RbTcF₈ (I4mm) was studied in r2SCAN, where its average volume per atom equals 15.1 A^3/atom.
Within r2SCAN, TiNb4 (I4/m) is found to have an average volume per atom of 17.9 A^3/atom.